When Co diffusion along the coincident-site Cu(111)/TaN(0001) heterointerface (N-terminated, WC-type TaN) (matched at 4:3 surface cells, rotated by 30°, TaN strained by -0.6% and -0.6%) is calculated with RPBE (remark: the same calculation in r2SCAN missed its lab check; an idealized interface), the energy of the segregated solute minus that at its most stable site in bulk Cu is -0.40 eV.
We ran PBEsol on B at the Σ3 (112)[1-10] symmetric tilt grain boundary in fcc Cu (1.6 solute atoms per nm²) (remark: the same calculation in r2SCAN missed its lab check) and found that its solute segregation energy from its most stable site in bulk Cu to the most favourable segregation site (negative for exothermic segregation) is -1.11 eV.
We ran PBEsol on N diffusion along the coincidence interface of Cu(111) with N-terminated TiN(111) (matched at 4:3 surface cells, rotated by 30°, TiN strained by -2.4% and -2.4%) (remark: the same calculation in r2SCAN missed its lab check; an idealized interface) and found that its energy of the segregated solute minus that at its most stable site in bulk Cu is -0.05 eV.